Calculated properties

Within BEEF-vdW, a (110) slab of C3Ti2Zr [I4/mmm] (8.9 Å thick film) is found to have a work function of 4.31 eV.

Within HSE06, a (001)-oriented film of PSeTi (film thickness ~12 Å, plane indexed on the ordered lattice, Te replacing the outermost Se atoms) is found to have a work function of 4.89 eV.

A (11-20) slab of Ba4CuIrZn2 [P-6m2] (8.9 Å thick film) was studied in GAM, where its work function equals 2.59 eV.

Within GGA-PBEsol, a (101) slab of As2CaCo2 [I4/mmm] (7.4 Å thick film) is found to have a work function of 4.51 eV.

The (010) surface of YScGe2 [Pmc21] (11.1 Å film) was studied in HSE12, where its work function equals 3.53 eV.

Within optB88-vdW, a (010) slab of HfN6Y5 [C2/m] (5.1 Å thick film) is found to have a work function of 2.67 eV.

A (101) slab of La6O2Sn3 [I4/mmm] (14.3 Å thick film) was studied in HSE06, where its work function equals 2.10 eV.

A (101)-oriented film of Ni4Sn2Sr (thickness ≈ 8 Å, Pd substituted for the outermost Ni) was studied in HSE06, where its work function equals 3.66 eV.

Within TM, a (101) slab of InRh2Ta2 [I4/mmm] (9.3 Å thick film) is found to have a work function of 4.21 eV.

A (10-11) slab of AlCa4Ga2 [R-3m] (4.4 Å thick film) was studied in PBEsol+D3(BJ), where its work function equals 2.35 eV.

Within MVS, the (110) surface of Y2Pt2In3 [C2/m] (11.9 Å film) is found to have a work function of 3.42 eV.

Within r²SCAN, a (001) film of Co5Ni2 (about 11 Å thick ({210} on the underlying cubic axes), with Ru for the outermost Co) is found to have a work function of 4.16 eV.

Within AM05, a (10-10) slab of Bi2PY3 [P-3m1] (14.6 Å thick film) is found to have a work function of 2.96 eV.

The (11-20) surface of LaIrAs2 [R-3m] (4.1 Å film) was studied in HSE06, where its work function equals 3.80 eV.

Within r²SCAN, a (110) slab of C3Hf4N [P4/mmm] (4.6 Å thick film) (remark: doubtful) is found to have a work function of 2.68 eV.

Within r2SCAN+rVV10+SOC, a (11-20) slab of C4SiTi2W [P3m1] (8.1 Å thick film) is found to have a work function of 4.04 eV.

Within HSE06, a (001) slab of Ti3W [Cmcm] (4.4 Å thick film) is found to have a work function of 4.08 eV.

A two-dimensional structure of PtS4Se2Ta2 [C2/m] (1-layer) was studied in r2SCAN+SOC, where its work function equals 5.25 eV.

A (11-20) slab of Al2GaNi4Y [R-3m] (6.0 Å thick film) was studied in optPBE-vdW, where its work function equals 4.56 eV.

A (110) slab of ordered InAs0.4Sb0.6 [C2/m] (7.8 Å thick film) was studied in GGA-PBEsol, where its work function equals 4.32 eV.

A (110) slab of Ag2AlY [Fm-3m] (7.1 Å thick film) was studied in HISS, where its work function equals 3.78 eV.

Within r²SCAN, a neutral Se vacancy (site 8 of 8) in a sheet of Hf4ZrSe8Te2 (30-atom cell) is found to have a work function of 4.71 eV.

Within vdW-DF2, a (110) slab of Pt5Ru3 [P4/mmm] (9.6 Å thick film) is found to have a work function of 5.73 eV.

Within GGA-PBEsol, a (11-20) slab of Co3RhRu2 [P3m1] (3.9 Å thick film) is found to have a work function of 4.57 eV.